Within transition-state theory on HSE06-D3(BJ)//r2SCAN+rVV10 with a ωB97M-V cluster correction, the etch step (*O)2SiF2 + HF(g) → (*O)SiF3 + *OH (HF breaking the Si-O back bond, with a neighbouring group of the surface as the proton's relay; once the site has reacted with 1 HF) on α-quartz SiO2(10-10) with 7.6 vicinal silanols per nm² (1.31 nm² cell) (remark: r2SCAN+rVV10 missed its lab check on barriers) is found to have a decadic logarithm of the barrier-crossing frequency per vacant site in s⁻¹ from the gas at 1 Torr and 250 °C of -4.7, a decadic logarithm of the barrier-crossing frequency per vacant site in s⁻¹ from the gas at 1 Torr and 600 °C of -2.1, a log10 of the forward rate constant (s⁻¹) at 25 °C, starting from the adsorbed reactant of -10.5, a log10 of the forward rate constant (s⁻¹) at 250 °C, starting from the adsorbed reactant of -1.0 and a log10 of the forward rate constant (s⁻¹) at 600 °C, starting from the adsorbed reactant of 4.1.